Calculated properties

Formula  Symmetry  Case  Method  Remark  Result
gaseous FeCl2(CO)⁻  -  quartet, anion of: carbonyldichloroiron  ωB97X-D3(BJ)  -  ZPE correction 0.253 eV; ω_min (harmonic) 52 cm^-1; ω_max (harmonic) 2017 cm^-1
single Ru adatom on clean MgO(100)  -  -  HSE06//r2SCAN+rVV10  the same calculation in r2SCAN+rVV10 missed its lab check on barriers; assumes that the spin changes freely along the path  activation energy for adatom hopping along the easiest direction 0.257 eV
HfI3/HfSi(210) adsorption system (Si-terminated surface, crystal axes chosen so that b < c < a)  -  -  detailed balance with unit sticking on optB88-vdW//rev-vdW-DF2  the same calculation in rev-vdW-DF2 missed its lab check on binding energies  log10 k_des(200 °C) in s⁻¹ -27.8; log10 k_des(300 °C) in s⁻¹ -19.9; log10 k_des(400 °C) in s⁻¹ -14.3
bare Ru(0001) slab  -  surface Ru atom (bonded to H and 9 Ru, and to B of the adsorbate; level with the adsorbate-free surface's top heavy atom; one of 3 alike) beside the adsorbed product of the step BH3 → BH2* + H*, θ = 0.99 nm⁻²  r2SCAN+rVV10  the product may have lower forms  Ru-H bond distance 1.82 Å; shortest Ru-Ru bond distance 2.58 Å; largest bond length d(Ru–Ru) 2.84 Å; Ru–B bond length to the adsorbate 2.06 Å
clean TiN(100)  -  reaction AlMe3 → C3H8Al* + H* (by C-H scission, with the H going to the surface's N; AlMe3 = trimethylaluminium), 1.16 nm² of surface per supercell  r2SCAN+rVV10  the product is barely a minimum  bond distance of the new H-N bond in the final state 1.08 Å
fcc Rh(111) roughened by a half-monolayer strip of its own atoms between two straight steps  -  about 14.0 Å between adjacent steps, 75 Å² simulation cell area  LAK + Boltzmann transport  the same calculation in r2SCAN missed its lab check  1 - p (0 for a specular surface) 0.842; resistivity increase due to surface scattering times film thickness, per surface, for thick films, averaged over the direction of current flow 4.36 μΩ cm nm; thick-film resistivity increase times thickness per surface for current along [10-1], parallel to the steps 3.88 μΩ cm nm; surface-scattering resistivity × thickness per surface of a thick film, for transport across the steps along [1-21] 4.83 μΩ cm nm
low-density amorphous structure of InGaZnO4 at 4.75 grams per cubic centimetre  -  O atom (bonded to 1 Ga and 2 Zn; 3.87 Å from the defect) at interstitial H (charge -1; as H on metal; nearest metals Ga at 1.6 Å, Ga at 2.0 Å, Ga at 2.8 Å, Zn at 3.3 Å and In at 3.4 Å)  DFT (r2SCAN)  such values missed their lab check; a learned potential made the glass; usually not the lowest form at this charge  ¹⁷O QCC (C_Q) 5.29 MHz; electric field gradient asymmetry parameter 0.10
h-BN  P63/mmc  interstitial Ag  hybrid DFT (HSE06)  a lower state may be missing; a charge may not be stable; this method missed its lab check on levels  300 K emission peak width (FWHM) for capture of a VBM hole by the 0 charge state 0.64 eV
decomposition of surface-bound SiO to O* and Si* on Si-terminated CoSi2 (111)  -  -  optB88-vdW//rev-vdW-DF2  the same calculation in rev-vdW-DF2 missed its lab check  barrier height from the adsorbed reactant to the transition state 1.09 eV; saddle-point energy with respect to the gaseous reactant -1.27 eV
organosilicate glass (SiCOH) with two methyl groups to three Si (modelled as Si27C18O45H54)  -  reaction Si-O + H2S → Si-SH + H-O of one molecule with one Si-O bond, at one 1.64 Å bond picked for a low product, with the attacked Si bonded to 3 O and 1 C, and the leaving O to 2 Si at an angle of 134° to the bond  r2SCAN on r2SCAN+rVV10 geometries  not checked against measurements; the glass is a bond-switching model; includes a lasting rearrangement of the glass  encounter complex energy relative to the infinitely separated molecule and glass 0.10 eV
V_Si near SiO2/4H-SiC on the polar (0001) and (000-1) faces  -  SiO2 on Si-face 4H-SiC(0001), interface 1, 3.2 Å deep in the 4H-SiC, site with 4 C neighbours  DFT (r2SCAN)  one site in one model; the defect moves or rebonds away from this site; the same calculation in HSE06 missed its lab check  U_eff (q = +1) 0.82 eV; U_eff (q = 0) -0.77 eV; U_eff (q = -1) 0.89 eV
hydroxylated α-cristobalite SiO2(101) with 4.9 single silanols per nm²  -  reaction O-WF5* + AlHMe2 → O-WHF4* + AlMe2F (ligand swap with a co-reactant; following O-H* + WF6 → O-WF5* + HF; the grafted W is bonded to one O of the surface), slab model with a 1.63 nm² lateral cell  transition-state theory on r2SCAN+rVV10  not checked against measurements; the products lie above the transition state  log10(rate/s⁻¹) per free site from the gas at 1 Torr, 400 °C 4.4; log10 of the rate constant in s⁻¹ from the adsorbed state at 100 °C 4.0; log10 of the rate constant in s⁻¹ from the adsorbed state at 200 °C 5.7; log10 of the rate constant in s⁻¹ from the adsorbed state at 300 °C 6.8; log10 of the rate constant in s⁻¹ from the adsorbed state at 400 °C 7.6
bare (001) surface of C54-TiSi2  -  C atom (bonded to O and 2 C, and to Si of the surface) of intact adsorbed hexafluoroacetylacetone (enol), θ = 0.64 nm⁻²  r2SCAN on r2SCAN+rVV10 geometries  the thin slab distorts; the surface is metastable, as it has a lower form  C Bader charge (ground state) 0.02 e; Bader charge on core-ionised C, counting the hole's positive charge -0.67 e; screening electrons gained by the adsorbate with the core hole (Bader count, which overstates charge transfer) 0.51
the gas-phase dissociative electron attachment e⁻ + InF2Cl → InF2⁻ + Cl  -  -  CCSD(T)//ωB97X-D3(BJ)  not checked against measurements  thermochemical onset at 0 K 0.40 eV
gas-phase dissociative electron attachment e⁻ + NiMe2 → NiMe⁻ + CH3  -  -  ωB97M-V//ωB97X-D3(BJ)  not checked against measurements; a ground state's spin is unsure  thermochemical onset at 0 K 1.44 eV
SiCl3N(C(CH3)(NCH3))(CH3)* → Me-amd* + SiCl3* on the Si-terminated NiSi2(111) surface  -  Me-amd: N,N'-dimethylacetamidinate  RPBE//rev-vdW-DF2  a lower, chelated state may have been missed; only an estimate, as no saddle converged; the reactant is unbound in this method, so this means little  barrier height from the adsorbed reactant to the transition state 1.15 eV